TlCa<sub>2</sub>PuBr<sub>8</sub> (P2/m, no. 10) by r2SCAN+U => site-projected magnetic moment of Pu 4.81 μ_B
BaMnGe<sub>2</sub>Cl<sub>8</sub> (P-1, no. 2) by r2SCAN+U+rVV10 => site-projected magnetic moment of Mn 4.44 μ_B
Mn<sub>3</sub>NiPd<sub>12</sub> (P4/mmm, no. 123) by r²SCAN => site-projected magnetic moment of Ni 1.07 μ_B
Fe<sub>2</sub>IrSi (P4mm, no. 99) by r²SCAN => site-projected magnetic moment of Ir 0.20 μ_B, site-projected magnetic moment of Si -0.06 μ_B
U<sub>2</sub>NpN<sub>6</sub> (C2/m, no. 12) by r²SCAN => site-projected magnetic moment of U 0.05 μ_B, site-projected magnetic moment of Np 1.07 μ_B
Cs<sub>2</sub>AgRuCl<sub>6</sub> (P-3m1, no. 164) by r2SCAN+rVV10 => site-projected magnetic moment of Ag 0.04 μ_B, site-projected magnetic moment of Ru 0.75 μ_B
VO(SeO<sub>3</sub>) (P2<sub>1</sub>/c, no. 14) by r2SCAN+U => site-projected magnetic moment of V 0.72 μ_B
NiNbO<sub>4</sub> (C2/m, no. 12) by r2SCAN+U => site-projected magnetic moment of Ni 1.12 μ_B
C<sub>40</sub>H<sub>28</sub>N<sub>2</sub>NiO<sub>6</sub> (P-1, no. 2) by r2SCAN+rVV10 => site-projected magnetic moment of N 0.04 μ_B, site-projected magnetic moment of Ni 1.65 μ_B
NiRuAs4 (P2/m) by r²SCAN => site-projected magnetic moment of Ru 0.30 μ_B
NiPd6Ag (P4/mmm) by r²SCAN => site-projected magnetic moment of Ni 1.11 μ_B
Fe2Pd8Cu (C2/m) by r²SCAN => site-projected magnetic moment of Fe 3.51 μ_B, site-projected magnetic moment of Cu 0.05 μ_B